Benchmark for Zr4Al3 (P6/mmm)

Lattice constant c: calculated: r2SCAN 5.382 Å | lab: 5.39 Å (Z); 5.405 Å (hexagonal)
Resistivity at 300 K: calculated: PBEsol 25.48 μΩ cm; r2SCAN 22.95 μΩ cm | lab: 105.6 μΩ cm (293 K)